Simulation summary

When In migration by the vacancy mechanism in Y2O3 [Ia-3] (bixbyite, on Y's site, paired with a vacancy of Y, charge -3) is calculated with DFT-HSE06, the ΔE_m for 3D migration is 2.48 eV and the highest transition-state energy among solute hops is 2.08 eV.
When the (Ta_Hf + Y_Hf) complex in hafnium dioxide [Pca2_1] is calculated with DFT-r2SCAN (remark: some electrons of Ta_Hf–Y_Hf(-5) may be the host's own; Ta_Hf–Y_Hf(-5) may not be converged; some electrons of Ta_Hf(-4) may be the host's own), the pairing energy for Ta_Hf⁴⁻ + Y_Hf⁻ ⇌ (Ta_Hf–Y_Hf)⁵⁻ (energy released on pairing) is -0.40 eV.
When the (01-13) surface of 1T-SnSe2 [P-3m1] (ending in Se over Sn) is calculated with r2SCAN+rVV10, the isotropic part of the surface stress tensor (positive for tension) is 0.4 N/m.
We ran DFT-r2SCAN on a (001)-oriented surface of BiO3Sr [P2_1/c] (top layer 2 O, then 2 Bi and, on the other side, top layer O, then 2 Sr) and found that its γ_avg is 0.86 J m-2, its energy of the lowest unoccupied surface state below the CBM is 0.44 eV and its mean surface stress (f_xx + f_yy)/2 (tension positive) is 0.6 N/m.
We ran DFT-r2SCAN on a neutral V_O center in OTi3Zn [Cmcm] (O-rich chemical potentials) and found that its unrelaxed formation energy E_f is 6.38 eV and its net magnetic moment change Δμ is 0.0 μB.
When Zn on Mg's site in MgSeO4 [Pnma] (in equilibrium with the phases into which the crystal would decompose) is calculated with r2SCAN with HSE06 band edges, the formation energy (E_F = E_g/2) is 0.27 eV.
We ran DFT-r2SCAN on a (001)-oriented surface of B4Fe2Mo [Immm] (top layer Fe, then B) and found that its work function Φ is 4.21 eV.
We ran DFT-HSE06 on a (332)-oriented surface of ordered In1.5Ga0.5O3 [Ia-3] (top layer 2 O (out of In4O8), then O, half a plane of In2O2, 2 Ga, In2O (out of In2O2) and O, from the bulk band edges) and found that its ionization potential is 7.30 eV.
When a V_Li center in BGeLiO4 [I-4] is calculated with r2SCAN with HSE06 band edges (remark: further charges may be stable), the ZPL position for electron capture by a center of charge 0 is 4.89 eV, the reorganisation energy λ for electron capture by a centre of charge 0 is 1.48 eV, the average vibrational quantum for electron capture by a centre of charge 0 is 87 meV, the S (Huang–Rhys, lower bound) for e⁻ capture at q = 0 is 17.1, the classical ΔE_b for nonradiative electron capture at charge 0 is 1.96 eV and the PL band maximum ħω_max for radiative capture of a CBM electron in charge state 0 is 3.41 eV.
We ran DFT-r2SCAN on a (100)-oriented surface of BaIrP [P2_13] (top layer Ir, then Ba) and found that its work function Φ is 2.28 eV.
When a (111)-oriented surface of BaBi2O6 [Fddd] (top layer O, then O, Ba and O, from the bulk band edges) is calculated with DFT-HSE06, the ionization potential is 8.01 eV.
We ran DFT-HSE06 on a Te_Cd center in ordered Mg0.5Cd0.5Te [Pmn2_1] and found that its (2+/+) thermodynamic transition level above the valence band edge is 0.26 eV, its (2+/+) thermodynamic transition level below the conduction band edge is 2.10 eV, its (+/0) thermodynamic transition level above the valence band edge is 0.54 eV, its (+/0) thermodynamic transition level below the conduction band edge is 1.81 eV, its (0/2-) thermodynamic transition level above the valence band edge is 1.55 eV and its (0/2-) thermodynamic transition level below the conduction band edge is 0.80 eV.
When Fe on Ga's site next to Mg on Ga's site in β-Ga2O3 [C2/m] is calculated with DFT-HSE06, the spin magnetic moment in the +1 charge state is 3 μB, the spin magnetic moment in the 0 charge state is 4 μB and the spin magnetic moment in the -1 charge state is 5 μB.
When a (001)-oriented surface of B2CMn2Y2 [C2/m] (top layer Y, then B) is calculated with DFT-r2SCAN, the specific surface energy is 1.45 J m-2.
When Cl on O's site in TiSnO3 [P21/m] (site 2e at 0.81 0.25 0.33) is calculated with DFT-HSE06, the (+/0) thermodynamic transition level above the valence band edge is 1.93 eV and the (+/0) thermodynamic transition level below the conduction band edge is 1.16 eV.
When the (S_P + Zn_Ga) complex in zinc-blende gallium monophosphide [F-43m] is calculated with DFT-r2SCAN, the lowest energy found at a separation of 4.52 Å relative to the nearest-neighbor pair (charge state 0) is 0.32 eV.
We ran DFT-r2SCAN on Ti on Mg's site next to a vacancy of O in MgO [Fm-3m] and found that its pairing energy for Ti_Mg²⁺ + V_O⁺ ⇌ (Ti_Mg–V_O)³⁺ (energy released on pairing) is -0.95 eV, its pairing energy for Ti_Mg⁺ + V_O⁺ ⇌ (Ti_Mg–V_O)²⁺ (energy released on pairing) is -0.12 eV, its pairing energy for Ti_Mg⁺ + V_O⁰ ⇌ (Ti_Mg–V_O)⁺ (energy released on pairing) is 0.33 eV and its pairing energy for Ti_Mg⁰ + V_O⁰ ⇌ (Ti_Mg–V_O)⁰ (energy released on pairing) is 0.72 eV.
We ran DFT-HSE06 on a Sr_i center in P10Si7Sr [P1] (remark: further charges may be stable) and found that its (2+/+) thermodynamic transition level above the valence band edge is 1.28 eV, its (2+/+) thermodynamic transition level below the conduction band edge is 0.08 eV, its (+/0) thermodynamic transition level above the valence band edge is 1.34 eV and its (+/0) thermodynamic transition level below the conduction band edge is 0.02 eV.
We ran DFT-r2SCAN on a (100)-oriented surface of La4NiSn8 [Pmm2] (top layer La2NiSn4, then La2Sn4) and found that its work function Φ is 3.60 eV.
When a (10-10)-oriented surface of 2H-indium monoarsenide (top layer InAs, then InAs) is calculated with r2SCAN+rVV10, the specific surface energy is 0.61 J m-2. When InAs (F-43m) is measured, the surface energy is 0.43 J/m² (single crystal, (110) face, indentation).
We ran DFT-HSE06 on Hf migration by the interstitial mechanism in SrTiO3 [I4/mcm] (tetragonal, charge +3, unpaired electrons: 1) and found that its ΔE_m for 3D migration is 2.76 eV.
When a (110)-oriented surface of C5TaTi4 [I4/m] (top layer TiC, then TiC and TaC) is calculated with DFT-r2SCAN, the work function Φ is 3.68 eV.
We ran DFT-r2SCAN on a (100)-oriented surface of Cl7K2Nb3O5 [C2/c] (top layer K, then 3 Cl, from the bulk band edges) and found that its electron affinity (EA) is 4.45 eV.
We ran DFT-r2SCAN on a (001)-oriented surface of ordered Hf0.5Ti0.5O2 [I4_1/a] (top layer 2 O, then HfTi) and found that its out-of-plane displacement of outer oxygen atoms (positive away from the slab centre) is 0.00 Å.